{"compound": "(100)-oriented ordered AlP0.2As0.8 surface", "space_group": "Imm2", "system": "6.0 Å thick layer", "method": "RPBE", "remark": "doubtful: it includes the strain energy of another functional's geometry", "surface energy γ [J m-2]": 0.7}
{"compound": "(11-20)-oriented CsCd4As3 surface", "space_group": "R-3m", "system": "6.7 Å thick layer", "method": "DFT (PBEsol)", "surface energy γ [J m-2]": 0.4}
{"compound": "Zn2SSe", "space_group": "P-4m2", "system": "neutral S-on-Se antisite, 32-atom cell", "method": "PBE+D2", "computed largest gap near EF [eV]": 1.489, "computed highest occupied to lowest unoccupied eigenvalue gap [eV]": 1.489}
{"compound": "(100)-oriented AuCuSn8 surface", "space_group": "C222", "system": "10.0 Å thick layer", "method": "revPBE", "computed band-gap energy [eV]": 0.0}
{"compound": "(110)-oriented Se surface", "space_group": "Pbam", "system": "14.5 Å thick layer", "method": "DFT (PBEsol)", "remark": "doubtful: differences from other cells or methods may come from unequal k-meshes, smearings or other settings", "surface energy γ [J m-2]": 0.1, "experimental value": "Se (P3121): mean surface energy = 0.291 J/m² (sessile drop)"}
{"compound": "SnGe2Si5C4", "space_group": "Pm", "method": "PET-MAD-S 1.6 (machine-learned potential)", "volume per atom [Å³/atom]": 14}
{"compound": "(11-20)-oriented Ga2AlAs2Sb surface", "space_group": "P3m1", "system": "6.2 Å thick layer", "method": "DFT-LDA", "remark": "doubtful: it includes the strain energy of another functional's geometry", "surface energy γ [J m-2]": 0.8}
{"compound": "(100)-oriented AlVO4 surface", "space_group": "I-4m2", "system": "5.5 Å thick layer", "method": "DFT-LDA", "computed band-gap energy [eV]": 0.7}
{"compound": "θ-TaN", "space_group": "P-6m2", "method": "r2SCAN+SOC", "density of electronic states g(E) within roughly 0.4 eV on either side of the Fermi level [states/eV per atom]": 0.030}
{"compound": "CrO3", "space_group": "Ama2", "system": "point defect N_O (site 1 of 3), with 16.7% nitrogen", "method": "optB88-vdW", "net spin magnetisation per cell [Bohr magnetons]": 1, "highest spin moment of any atom [Bohr magnetons]": 0.708}
{"compound": "(11-20)-oriented TiAs surface", "space_group": "P63/mmc", "system": "3.6 Å thick layer", "method": "PET-OMat-S (machine-learned potential)", "surface energy γ [J m-2]": 0.9}
{"compound": "(11-20)-oriented BaHfS3 surface", "space_group": "P3m1", "system": "4.4 Å thick layer", "method": "DFT (PBE)", "remark": "doubtful: it includes the strain energy of another functional's geometry", "surface energy γ [J m-2]": 0.1}